RPA@r²SCAN run on Ti3N [P6322] finished: formation energy = -0.97 eV/atom
DFT-PBEsol run on PbSnMo [Ima2] finished: formation energy = 0.17 eV/atom
PET-OMat-S (machine-learned potential) run on Sc4AlN5 [I4/m] finished: formation energy = -1.75 eV/atom
r²SCAN-L run on GaCuTa4 [I422] finished: formation energy = -0.12 eV/atom
N12 run on Cu7Rh [P4/mmm] finished: formation energy = 0.01 eV/atom
DFT (LDA) run on CdPbCaO2ICl [Cm] (remark: doubtful: it includes the strain energy of another functional's geometry) finished: formation energy = -1.78 eV/atom
SCAN+rVV10 run on GaBi3SeTe5 [Pm] (remark: doubtful: it includes the strain energy of another functional's geometry) finished: formation energy = -0.17 eV/atom
SCAN+rVV10 run on MgBi2ZrO6 [R-3] finished: formation energy = -2.31 eV/atom
rev-vdW-DF2 run on VAg3Te4 [P-43m] finished: formation energy = -0.14 eV/atom
SevenNet-0 (machine-learned potential) run on Sc6TeSe12 [R-3] finished: formation energy = -1.27 eV/atom
DFT-r2SCAN run on Pt2Nb3V3 [Pmm2] finished: formation energy = -0.41 eV/atom
r²SCAN+rVV10 run on AlSc7N8 [Cmmm] finished: formation energy = -2.12 eV/atom
DFT-HSE06 run on Y2ScGa6 [P6/mmm] finished: formation energy = -0.69 eV/atom
OFR2 run on BaP [P-6m2] finished: formation energy = -1.09 eV/atom
r²SCAN+SOC run on YCu4Ga [Cmmm] finished: formation energy = -0.33 eV/atom
DFT (LDA) run on SrGe2Te3 [P-3m1] finished: formation energy = -0.57 eV/atom
DFT (LDA) run on Al2MgO4 [Cmcm] (remark: doubtful: it includes the strain energy of another functional's geometry) finished: formation energy = -3.48 eV/atom [measured: Al2MgO4 (cubic, Fd-3m): formation enthalpy -2312.9 kJ/mol (298 K)]
DFT-HSE06 run on Y3ScC2 [R-3m] finished: formation energy = -0.45 eV/atom
DFT-PBEsol run on AlInTe2 [I4/mcm] finished: formation energy = -0.35 eV/atom
r²SCAN+D3(BJ)-ATM run on RbKInF5 [Pmmm] finished: formation energy = -2.93 eV/atom
DFT-r2SCAN run on AlAg2Zn2 [I4/mmm] finished: formation energy = 0.00 eV/atom
DFT (LDA) run on SiCl4 [I-42m] finished: formation energy = -1.43 eV/atom
HSE06+D3(BJ) run on PdSnS4 [C2/m] finished: formation energy = -0.47 eV/atom
DFT-HSE06 run on RbLi2ScP2 [P-3m1] finished: formation energy = -0.91 eV/atom